formula; symmetry; method; formation energy [eV per atom]
Sn(BF4)2; C2/m; r²SCAN+rVV10; -2.9
gallium(II) oxide; #58; r²SCAN; -1.7